* Ti3SeCl7 (P3, No. 143), at a temperature of 600 K: r²SCAN+U+rVV10 cubic-to-harmonic force ratio in percent at classical thermal displacements 27, four-phonon percentage of the total scattering rate of heat-carrying phonons 13, percentage of lattice thermal conductivity from wave-like tunnelling 15
* HfTiSnO6 (P42nm), at 300 K: r2SCAN meta-GGA cubic-to-harmonic force ratio in percent at classical thermal displacements 14, four-phonon percentage of the total scattering rate of heat-carrying phonons 7, percentage of lattice thermal conductivity from wave-like tunnelling 6
* SnP2Se3S3 (R3, No. 146), at a temperature of 300 K: r²SCAN+rVV10 cubic-to-harmonic force ratio in percent at classical thermal displacements 17, four-phonon percentage of the total scattering rate of heat-carrying phonons 8, percentage of lattice thermal conductivity from wave-like tunnelling 2
* ordered In0.25Ga0.75Sb (P-43m, No. 215), at a temperature of 300 K: r²SCAN+rVV10 cubic-to-harmonic force ratio in percent at classical thermal displacements 17, four-phonon percentage of the total scattering rate of heat-carrying phonons 19, percentage of lattice thermal conductivity from wave-like tunnelling 1
* magnesium chromium telluride MgCr2Te4 (Fd-3m, No. 227), at a temperature of 600 K: r²SCAN+rVV10 cubic-to-harmonic force ratio in percent at classical thermal displacements 25, four-phonon percentage of the total scattering rate of heat-carrying phonons 13, percentage of lattice thermal conductivity from wave-like tunnelling 3
* CaCrO(PO4) (C2/c, No. 15), at a temperature of 300 K: r²SCAN+U cubic-to-harmonic force ratio in percent at classical thermal displacements 13, four-phonon percentage of the total scattering rate of heat-carrying phonons 13, percentage of lattice thermal conductivity from wave-like tunnelling 13
* NaCrSi2O6 (C2/c, No. 15), at a temperature of 600 K: r²SCAN+U cubic-to-harmonic force ratio in percent at classical thermal displacements 19, four-phonon percentage of the total scattering rate of heat-carrying phonons 20, percentage of lattice thermal conductivity from wave-like tunnelling 18
* CuZrNS (R-3m, No. 166), at a temperature of 300 K: r2SCAN meta-GGA cubic-to-harmonic force ratio in percent at classical thermal displacements 16, four-phonon percentage of the total scattering rate of heat-carrying phonons 18, percentage of lattice thermal conductivity from wave-like tunnelling 7
* AgAsSeO6 (P312, No. 149), at a temperature of 600 K: r2SCAN meta-GGA cubic-to-harmonic force ratio in percent at classical thermal displacements 16, four-phonon percentage of the total scattering rate of heat-carrying phonons 16, percentage of lattice thermal conductivity from wave-like tunnelling 12
* L10 MnGa (P4/mmm, No. 123), at a temperature of 600 K: r2SCAN meta-GGA cubic-to-harmonic force ratio in percent at classical thermal displacements 25, four-phonon percentage of the total scattering rate of heat-carrying phonons 26, percentage of lattice thermal conductivity from wave-like tunnelling 2
* Mn2CrSe3S (Cm), at 600 K: r2SCAN meta-GGA cubic-to-harmonic force ratio in percent at classical thermal displacements 29, four-phonon percentage of the total scattering rate of heat-carrying phonons 11, percentage of lattice thermal conductivity from wave-like tunnelling 23
* MgZnO2 (P3m1), at 600 K: r2SCAN meta-GGA cubic-to-harmonic force ratio in percent at classical thermal displacements 29, four-phonon percentage of the total scattering rate of heat-carrying phonons 14, percentage of lattice thermal conductivity from wave-like tunnelling 1
* SrMg2(AsO4)2 (P-1, No. 2), at a temperature of 300 K: r2SCAN meta-GGA cubic-to-harmonic force ratio in percent at classical thermal displacements 15, four-phonon percentage of the total scattering rate of heat-carrying phonons 6, percentage of lattice thermal conductivity from wave-like tunnelling 16
* Mn2Ge (P63/mmc), at 300 K: r2SCAN meta-GGA cubic-to-harmonic force ratio in percent at classical thermal displacements 19, four-phonon percentage of the total scattering rate of heat-carrying phonons 9, percentage of lattice thermal conductivity from wave-like tunnelling 5
* Sr4SnS5 (I4), at 300 K: r²SCAN+rVV10 cubic-to-harmonic force ratio in percent at classical thermal displacements 20, four-phonon percentage of the total scattering rate of heat-carrying phonons 19, percentage of lattice thermal conductivity from wave-like tunnelling 10
* yttrium aluminum sulfide Y3Al5S12 (Ia-3d, No. 230), at a temperature of 600 K: r2SCAN meta-GGA cubic-to-harmonic force ratio in percent at classical thermal displacements 24, four-phonon percentage of the total scattering rate of heat-carrying phonons 6, percentage of lattice thermal conductivity from wave-like tunnelling 42